{"formula": "H elimination from cyclo[CH₂CH₂CH₂CH₂CHCH]* to give cyclo[CH₂CH₂CH₂CHCHCH]* + H* on the Si-terminated (112) face of tetragonal MoSi₂", "xc": "optB88-vdW//rev-vdW-DF2", "remark": "the same calculation in rev-vdW-DF2 missed its lab check", "reaction barrier measured from the adsorbed reactant [eV]": 0.80, "transition-state level on the energy profile, with the gas-phase reactant as zero [eV]": -0.50}
{"formula": "CH₃CH₂CH₃(ads) → CH₃CH₂CH₂(ads) + H(ads) on Si-terminated C54-phase TiSi₂(111)", "xc": "optB88-vdW//rev-vdW-DF2", "remark": "the same calculation in rev-vdW-DF2 missed its lab check", "reaction barrier measured from the adsorbed reactant [eV]": 1.51, "transition-state level on the energy profile, with the gas-phase reactant as zero [eV]": 1.14}
{"formula": "HF₂⁻-induced rupture of the Si–C bond of Si(OH)₃-CH₂SiH₃ (a molecular model of SiC or SiCO) in aqueous media", "case": "4 further explicit waters, etchant at 1 mol/L, associative path", "xc": "PBE0-D3(BJ)/SMD//B3LYP-D4", "remark": "this method missed its lab check", "Δ‡G at 25 °C (greatest increase from the reactants or any preceding local minimum) [kJ/mol]": 135.2, "log10 of the per-bond transition state theory rate in s⁻¹ at 25 °C in 1 M etchant": -10.9}
{"formula": "AlHI* → AlH* + I* on the Al-terminated θ-CuAl₂(001) surface", "xc": "r2SCAN+rVV10//rev-vdW-DF2", "remark": "the same calculation in rev-vdW-DF2 missed its lab check", "reaction barrier measured from the adsorbed reactant [eV]": 0.28}
{"formula": "non-crystalline In-Zn oxide of metal composition In:Zn = 5:1", "case": "In atom (neighbours O at 2.07, 2.10, 2.20, 2.22 and 2.23 Å; H at 2.11 Å; nearest metal Zn at 2.96 Å; 2.07 Å from the defect) at an O vacancy holding two H (charge +1; as two H on metals; the missing O was bonded to 3 In; nearest metals In at 2.1 Å, In at 2.1 Å, In at 2.2 Å, Zn at 3.3 Å and Zn at 3.4 Å)", "xc": "LAK on r2SCAN geometries", "remark": "a learned potential made the glass; the structure isn't a minimum in HSE06; this form is never the stable one in HSE06", "s-projected atomic spin population (PAW sphere) [electrons]": -0.002, "spin-up minus spin-down p occupancy of the atom's PAW sphere [electrons]": -0.002, "spin-up minus spin-down d occupation in the atom's PAW sphere [electrons]": 0.001}
{"formula": "fluorinated monoclinic HfO2(-111), with 18.3 F per nm²", "case": "reaction Hf* + F* + HNMe2(g) → Hf(NMe2)* + HF(g) at a top Hf atom (originally bonded to already come out onto the surface, 6.3 Å from its site, and has 6 F), in a rebuilt form of the surface, 1.31 nm² cell", "xc": "rev-vdW-DF2//r2SCAN+rVV10", "remark": "not checked against measurements; the surface has many rebuilt forms, and lower ones may exist; the surface is metastable, as it has a lower form", "reaction energy ΔE for taking up the ligand [eV]": 0.90}
{"formula": "reaction Al(CH3CH(CH2)CH3)3Br* → Al(CH3CH(CH2)CH3)2Br* + CH3CH(CH2)CH3* on Al-terminated γ-TiAl(110)", "xc": "r2SCAN+rVV10//rev-vdW-DF2", "remark": "the same calculation in rev-vdW-DF2 missed its lab check; no saddle was found on the path; the slab's lower magnetic state isn't used", "E_max(proposed path) − E(adsorbed reactant) [eV]": 0.55}
{"formula": "the aqueous oxidation of the Si-Ge bond of SiH2(GeH3)-GeH3 (a cluster model of SiGe) by H2O2 with H3O⁺", "case": "3 further explicit waters, etchant at 1 mol/L, its parts already together, one-step oxidation", "xc": "ωB97M-V/SMD//B3LYP-D4", "remark": "this method missed its lab check; the change with temperature is unreliable; ωB97M-V's barriers for Ge and SiGe are far above those from measured etch rates", "Δ‡G at 80 °C (greatest increase from the reactants or any preceding local minimum) [kJ/mol]": 141.0, "log10 of the pseudo-first-order Eyring rate constant per bond in s⁻¹ at 80 °C and 1 mol/L preassociated etchant": -8.0}
{"formula": "reaction MoO(acac)2(OH)* → MoO(acac)2* + OH* on Mo(110)", "case": "acac: acetylacetonate", "xc": "harmonic transition-state theory on rev-vdW-DF2", "remark": "this method missed its lab check on barriers", "log10 of the forward rate constant in s⁻¹ at 200 °C": 5.3, "log10 of the forward rate constant in s⁻¹ at 300 °C": 6.8, "log10 of the forward rate constant in s⁻¹ at 400 °C": 7.8, "lg(k_rev/s⁻¹) at 300 °C, site-normalised, unit coverages": 1.2}
{"formula": "MoP", "sg": "P-6m2", "xc": "PBEsol + non-self-consistent spin-orbit coupling on rescaled r2SCAN geometries", "remark": "not checked against measurements", "bulk Sharvin conductance per unit area in the [112̄0] direction at room temperature [×10¹⁵ S/m²]": 0.627}
{"formula": "interstitial H near the interface of nitrided SiO2 on 4H-SiC(11-20)", "case": "5.5 Å into the amorphous SiO2 from interface 1, bonded to 1 O at charge +1, bonded to 1 Si at charge -1", "xc": "r2SCAN meta-GGA", "remark": "one site in one model; a metastable level in HSE06; its depth differs with its charge; the same calculation in HSE06 missed its lab check", "(+1/0) charge transition level above the VBM of 4H-SiC [eV]": 2.07, "(0/-1) charge transition level above the VBM of 4H-SiC [eV]": 0.81}
{"formula": "clean Rh(111)", "case": "reaction B2H6 → H* + B2H5* (dissociative adsorption), 0.99 nm² cell", "xc": "r2SCAN+rVV10", "remark": "not checked against measurements; other bonds change too; r2SCAN+rVV10's magnetism here may be an artefact", "E_rxn (product vs. separated reactants) [eV]": -1.99}
{"formula": "gaseous Pd(mmp)2", "case": "mmp: 1-methoxy-2-methyl-2-propoxo", "xc": "ωB97M-V//PBE0-D3(BJ)", "ground-state spin multiplicity (2S+1)": 1}
{"formula": "cubic ZrN", "sg": "Fm3̄m", "case": "random substitution of nitrogen by hydrogen, 5.8 per 100 lattice sites, or 12% of the N sites, atoms at rest, averaged over directions", "xc": "r2SCAN + Kubo-Greenwood on PBEsol geometries", "remark": "not checked against measurements", "residual resistivity ρ0 [micro-ohm cm]": 66.3, "concentration-normalised residual resistivity of the defects [μΩ cm per % of sites]": 11}
{"formula": "polar orthorhombic (Pca21) Hf0.5Zr0.5O2 with Ca on 3.12% of the cation sites and compensating vacancies on 1.56% of the O sites", "case": "clamped to the polar phase's (111) plane at -2% biaxial strain, in its own lowest orientation, one quasi-random Zr16Hf15CaO63 cell", "xc": "r2SCAN+rVV10", "average effective coordination number of O": 3.4, "mean bond length around O [Å]": 2.124}
{"formula": "gas-phase reaction AlH3(NH3) → AlH3 + NH3", "xc": "PBE0-D3(BJ)", "remark": "this method missed its lab check", "reaction enthalpy for bond cleavage at 298 K [kJ/mol]": 117.7, "entropy change of the reaction at 298 K and 1 bar [J/(mol K)]": 130}